DFT results

According to GGA-PBEsol, Cd2Zn3S4Se (space group #160) (-3.6% isotropic strain within the (0001) plane) has a unit-cell parameter a of 3.790 Å, a lattice constant c of 50.44 Å, a crystallographic density Dx of 4.986 g cm⁻³, a mean nearest-neighbour distance of 2.366 Å, a shortest center-to-vertex distance in the S coordination polyhedron of 2.298 Å and a maximum first-shell S–neighbour separation r_max of 2.483 Å.
According to GGA-PBEsol, KCsClI (space group #123) (external pressure of 1 GPa) has a relative change in volume ΔV/V0 of -6.728 %.
According to r2SCAN meta-GGA, Mn6SiSnC2 (space group #123) (+2.4% isotropic strain within the (001) plane) has a DOS within ~0.2 eV of EF of 0.689 states/eV per atom, a spin polarization around the Fermi energy of -34.03 % and a maximum atom-resolved spin moment of 2.854 μ_B.
At the r2SCAN meta-GGA level, LiGaTaP3 (space group Ama2) (on the lattice of LiAlTaP3) (remark: doubtful: it relaxed to a cell whose proportions differ from the given one's by over 8%) shows a DOS within ~0.4 eV of EF of 0.256 states/eV per atom.